First-principles data

crystal & space group & case & experiment & method & remark & result \\
\hline
titanium tribromide (TiBr$_3$) & R$\bar{3}$, No. 148 & - & formation enthalpy -553 kJ/mol (BiI3 type) & HSE06+D3(BJ) & - & energy of formation -1.7 eV/atom \\
PdHf$_2$Si$_2$ & Immm, No. 71 & at 3 GPa & - & PBEsol & without LO-TO splitting & top optical phonon 479 cm-1 \\
Al$_6$As$_5$N & P31m, No. 157 & - & - & rMS-RPBEl & doubtful: it includes the strain energy of another functional's geometry & energy of mixing from AlN and AlAs in the P63mc structure 101.7 meV/atom \\
InPtY$_2$ & P4/mmm, No. 123 & - & - & r2SCAN & - & density of states within about 0.2 eV of the Fermi level 0.555 states/eV per atom; Drude plasma energy (mean over directions) 4.522 eV; Drude plasma energy (in the basal plane) 4.762 eV; Drude plasma energy (along c) 4.000 eV; resistivity times mean free path, ρλ (mean over directions) 15.00 10⁻¹⁶ Ω m²; resistivity times mean free path, ρλ (in the basal plane) 13.60 10⁻¹⁶ Ω m² \\
Ni2PdSi2 & P4/mbm & - & - & PBEsol & - & lowest optical phonon at the zone centre (negative if imaginary) 45.74 cm⁻¹; resistivity from phonons at 300 K (in the basal plane) 18.38 μΩ cm; resistivity from phonons at 300 K (along c) 22.80 μΩ cm; electron-phonon coupling constant λ 0.141; electrons' mean free path at 300 K 17.09 nm \\
IrKS$_2$ & P$\bar{3}$m1, No. 164 & - & - & PBEsol & - & static permittivity 11 \\
PdRb$_2$Cl$_3$Br & Amm2, No. 38 & - & - & PBEsol & doubtful & hole mass (harmonic mean over directions) 3.690 m_e \\
In$_3$AlAs$_2$Bi$_2$ & P3m1, No. 156 & - & - & PBEsol & - & lowest optical phonon at the zone centre (negative if imaginary) 16.08 cm⁻¹ \\